Calculated properties

DFT-r2SCAN run on amorphous In-Ga-Zn oxide (In:Ga:Zn = 1:1:2), Zn atom (bonded to 4 O; 3.96 Å from the defect) at interstitial H (charge +1; as a hydroxyl; nearest metals Ga at 2.4 Å, Zn at 2.5 Å, Zn at 2.6 Å, Zn at 2.8 Å and Ga at 2.9 Å) (remark: such values missed their lab check; a learned potential made the glass) finished: electric quadrupole interaction constant C_Q(⁶⁷Zn) = -29.0 MHz, EFG tensor asymmetry = 0.47
LAK on r²SCAN geometries run on amorphous indium gallium zinc oxide with an atomic ratio of In:Ga:Zn = 1:1:4, Zn atom (bonded to 4 O; 3.85 Å from the defect) at interstitial H (charge +1; as a hydroxyl; nearest metals Zn at 2.5 Å, Zn at 2.5 Å, Zn at 2.6 Å, Zn at 2.7 Å and Ga at 3.2 Å) (remark: such values missed their lab check; a learned potential made the glass) finished: electric quadrupole interaction constant C_Q(⁶⁷Zn) = 20.0 MHz
HSE06 on r²SCAN geometries run on amorphous indium gallium zinc oxide with an atomic ratio of In:Ga:Zn = 5:1:6, Zn atom (bonded to 4 O; to 5 O without the defect; 2.36 Å from the defect) at an O vacancy holding one H (charge +1; as H on metal; the missing O was bonded to 1 In and 3 Zn; nearest metals Zn at 1.8 Å, In at 2.1 Å, Zn at 2.4 Å, Zn at 2.4 Å and In at 3.6 Å) (remark: such values missed their lab check; a learned potential made the glass) finished: electric quadrupole interaction constant C_Q(⁶⁷Zn) = 27.2 MHz
LAK on r²SCAN geometries run on amorphous indium gallium zinc oxide with an atomic ratio of In:Ga:Zn = 1:2:1, Zn atom (bonded to 4 O; 3.73 Å from the defect) at an O vacancy (charge +2; the missing O was bonded to 1 In and 2 Ga; nearest metals In at 1.8 Å, Ga at 1.9 Å, Ga at 2.2 Å, Ga at 3.5 Å and Zn at 3.7 Å) (remark: such values missed their lab check; a learned potential made the glass; includes a lasting rearrangement of the glass) finished: electric quadrupole interaction constant C_Q(⁶⁷Zn) = 35.4 MHz
HSE06 on r²SCAN geometries run on amorphous indium gallium zinc oxide with an atomic ratio of In:Ga:Zn = 1:3:6, Zn atom (bonded to 4 O; 2.76 Å from the defect) at an O vacancy holding two H (charge 0; as two H on metals; the missing O was bonded to 1 Ga and 3 Zn; nearest metals Zn at 2.0 Å, Zn at 2.1 Å, Ga at 2.6 Å, Zn at 2.8 Å and Zn at 3.3 Å) (remark: such values missed their lab check; a learned potential made the glass) finished: electric quadrupole interaction constant C_Q(⁶⁷Zn) = 20.3 MHz
DFT-r2SCAN run on amorphous InGaZnO4 (cooled at 270 K/ps), Zn atom (bonded to 4 O at 1.86 to 2.15 Å), defect-free, quenched sample 2 (remark: such values missed their lab check; a learned potential made the glass) finished: electric quadrupole interaction constant C_Q(⁶⁷Zn) = 31.2 MHz, EFG tensor asymmetry = 0.62
r²SCAN with semicore states run on amorphous In-Ga-Zn oxide (In:Ga:Zn = 3:1:2), Zn atom (bonded to 4 O at 1.89 to 2.02 Å), defect-free, quenched sample 2 (remark: such values missed their lab check; a learned potential made the glass) finished: electric quadrupole interaction constant C_Q(⁶⁷Zn) = 17.7 MHz
LAK on r²SCAN geometries run on amorphous indium gallium zinc oxide with an atomic ratio of In:Ga:Zn = 2:1:1, Zn atom (bonded to 4 O at 1.92 to 2.02 Å), sample 1, generated by quenching, no defect introduced (remark: such values missed their lab check; a learned potential made the glass) finished: electric quadrupole interaction constant C_Q(⁶⁷Zn) = -13.2 MHz
r²SCAN with semicore states run on amorphous indium-zinc oxide (1:5 In:Zn), Zn atom (bonded to 4 O at 1.90 to 2.01 Å), sample 2, generated by quenching, no defect introduced (remark: such values missed their lab check; a learned potential made the glass) finished: electric quadrupole interaction constant C_Q(⁶⁷Zn) = -23.0 MHz
HSE06 on r²SCAN geometries run on amorphous gallium-zinc oxide (1:2 Ga:Zn), Zn atom (bonded to 4 O; 3.17 Å from the defect) at interstitial H (charge -1; as a hydroxyl; nearest metals Ga at 2.3 Å, Zn at 2.3 Å, Zn at 2.4 Å, Zn at 2.6 Å and Zn at 2.7 Å) (remark: such values missed their lab check; a learned potential made the glass; metals trap two of the electrons, and in HSE06 such forms are almost never as stable as charge +1; includes a lasting rearrangement of the glass; the sign means little, as η is near 1) finished: electric quadrupole interaction constant C_Q(⁶⁷Zn) = 17.7 MHz
DFT-r2SCAN run on amorphous indium gallium zinc oxide with an atomic ratio of In:Ga:Zn = 2:1:2, Zn atom (bonded to 4 O; 3.64 Å from the defect) at interstitial H (charge +1; as a hydroxyl; nearest metals Ga at 2.4 Å, In at 2.4 Å, In at 2.7 Å, Zn at 2.8 Å and Zn at 3.0 Å) (remark: such values missed their lab check; a learned potential made the glass) finished: electric quadrupole interaction constant C_Q(⁶⁷Zn) = -18.9 MHz, EFG tensor asymmetry = 0.63
DFT-r2SCAN run on amorphous Ga-Zn oxide (Ga:Zn = 1:5), Zn atom (bonded to 4 O; 3.44 Å from the defect) at an O vacancy holding one H (charge -1; as H on metal; the missing O was bonded to 4 Zn; nearest metals Zn at 1.4 Å, Zn at 1.6 Å, Zn at 1.8 Å, Zn at 2.2 Å and Zn at 3.6 Å) (remark: such values missed their lab check; a learned potential made the glass; metals trap two of the electrons, and in HSE06 such forms are almost never as stable as charge +1) finished: electric quadrupole interaction constant C_Q(⁶⁷Zn) = -13.4 MHz, EFG tensor asymmetry = 0.84
DFT-r2SCAN run on amorphous In-Zn oxide (In:Zn = 1:2), Zn atom (bonded to 4 O; 3.15 Å from the defect) at interstitial H (charge -1; as H on metal; nearest metals In at 1.9 Å, In at 1.9 Å, In at 3.1 Å, Zn at 3.1 Å and Zn at 3.2 Å) (remark: such values missed their lab check; a learned potential made the glass; usually not the lowest form at this charge) finished: electric quadrupole interaction constant C_Q(⁶⁷Zn) = 16.8 MHz, EFG tensor asymmetry = 0.74
LAK on r²SCAN geometries run on amorphous In-Zn oxide (In:Zn = 1:3), Zn atom (neighbours O at 1.99, 1.99 and 1.99 Å; H at 1.62 Å; nearest metal Zn at 2.91 Å; 1.62 Å from the defect) at interstitial H (charge -1; as H on metal; nearest metals Zn at 1.6 Å, Zn at 1.8 Å, In at 2.2 Å, Zn at 2.6 Å and Zn at 3.4 Å) (remark: such values missed their lab check; a learned potential made the glass; usually not the lowest form at this charge; includes a lasting rearrangement of the glass) finished: electric quadrupole interaction constant C_Q(⁶⁷Zn) = 10.6 MHz, EFG tensor asymmetry = 0.66
HSE06 on r²SCAN geometries run on amorphous gallium-zinc oxide (1:1 Ga:Zn), Zn atom (bonded to 4 O; 2.58 Å from the defect) at interstitial H (charge +1; as a hydroxyl; nearest metals Ga at 2.4 Å, Ga at 2.5 Å, Ga at 2.5 Å, Zn at 2.6 Å and Zn at 2.7 Å) (remark: such values missed their lab check; a learned potential made the glass) finished: electric quadrupole interaction constant C_Q(⁶⁷Zn) = 17.4 MHz
HSE06 on r²SCAN geometries run on amorphous In-Ga-Zn oxide (In:Ga:Zn = 2:1:3), Zn atom (bonded to 4 O; 3.82 Å from the defect) at an O vacancy holding one H (charge +1; as H on metal; the missing O was bonded to 1 In, 2 Ga and 1 Zn; nearest metals Ga at 1.8 Å, Zn at 2.0 Å, Ga at 2.3 Å, In at 2.6 Å and In at 3.3 Å) (remark: such values missed their lab check; a learned potential made the glass) finished: electric quadrupole interaction constant C_Q(⁶⁷Zn) = -33.5 MHz